* ordered Sc2Sn0.5Ge0.5O2 (space group Cmmm): MACE-MPA-0 (machine-learned potential) B0 62 GPa